Computed values

* Hf2ZrSnS8 in Pm: PET-OMAD-S+D3(BJ) (machine-learned potential) lowest q = 0 optical phonon frequency ν_opt (minus sign if imaginary) 55.28 cm-1
* tetragonal Ge2Ti2V in P4/mbm: SevenNet-0 (machine-learned potential) lowest q = 0 optical phonon frequency ν_opt (minus sign if imaginary) 74.33 cm-1
* trigonal CoRh in P-3m1: GGA-PBEsol lowest q = 0 optical phonon frequency ν_opt (minus sign if imaginary) 78.09 cm-1
* Hf2TaAu in P4/mmm: PET-MAD-S 1.6 (machine-learned potential) (remark: doubtful: it relaxed to a cell whose proportions differ from the given one's by over 8%) lowest q = 0 optical phonon frequency ν_opt (minus sign if imaginary) 91.49 cm-1
* rhombohedral Pd3Sn4 in R-3m: GGA-PBEsol lowest q = 0 optical phonon frequency ν_opt (minus sign if imaginary) 61.54 cm-1
* monoclinic AsFrH in C2/m: GGA-PBEsol lowest q = 0 optical phonon frequency ν_opt (minus sign if imaginary) 37.57 cm-1
* Hf6VZn5 in Cmmm: SevenNet-0 (machine-learned potential) lowest q = 0 optical phonon frequency ν_opt (minus sign if imaginary) 39.48 cm-1
* tetragonal CoNbTi2 in P4/mmm: GGA-PBEsol lowest q = 0 optical phonon frequency ν_opt (minus sign if imaginary) 140.5 cm-1
* orthorhombic AgBa6Mg5 in Cmmm: PET-OMAD-S (machine-learned potential) lowest q = 0 optical phonon frequency ν_opt (minus sign if imaginary) 12.17 cm-1
* trigonal LaLi2NaP2 in P-3m1: PET-OMat-S+D3(BJ) (machine-learned potential) lowest q = 0 optical phonon frequency ν_opt (minus sign if imaginary) 120.3 cm-1
* tetragonal AgLa2Ni2 in P4/mbm: SevenNet-0 (machine-learned potential) lowest q = 0 optical phonon frequency ν_opt (minus sign if imaginary) 48.86 cm-1
* trigonal Nb3Sn2V4 in P-3m1: PET-MAD-S 1.6 (machine-learned potential) lowest q = 0 optical phonon frequency ν_opt (minus sign if imaginary) 84.88 cm-1